{"compound": "monoclinic In₂GeSe₄", "space_group": "C2/m, monoclinic", "method": "HSE06+D3", "calculated smallest direct gap [eV]": 0.82, "calculated Eg^SOC [eV]": 0.51, "crystal density [g/cm³]": 6.12, "energy relative to the most stable decomposition products [meV atom⁻¹]": 46}
{"compound": "tetragonal Ca₃Rb₄F₁₀", "space_group": "I4/mmm, tetragonal", "method": "HSE06", "calculated smallest direct gap [eV]": 8.33}
{"compound": "orthorhombic NaSi₂N₃", "space_group": "Cmc2₁, orthorhombic", "method": "HSE06", "calculated smallest direct gap [eV]": 5.92}
{"compound": "monoclinic ordered CuAlTe₀.₅Se₁.₅", "space_group": "C2, monoclinic", "method": "r²SCANh", "calculated smallest direct gap [eV]": 2.08, "calculated Eg^SOC [eV]": 2.02, "crystal density [g/cm³]": 4.93, "energy relative to the most stable decomposition products [meV atom⁻¹]": 16}
{"compound": "tetragonal In₂CdSiAs₄", "space_group": "I4̄2m, tetragonal", "method": "HSE06+D3", "calculated smallest direct gap [eV]": 1.18, "calculated Eg^SOC [eV]": 1.09, "crystal density [g/cm³]": 5.54, "energy relative to the most stable decomposition products [meV atom⁻¹]": 5}
{"compound": "orthorhombic cyanogen", "space_group": "Pbca, orthorhombic", "method": "HSE06", "calculated smallest direct gap [eV]": 6.23}
{"compound": "magnesite (MgCO3)", "space_group": "R-3c", "method": "HSE06", "calculated smallest direct gap [eV]": 7.68}
{"compound": "BeSO4", "space_group": "I-4", "method": "HSE06", "calculated smallest direct gap [eV]": 9.52}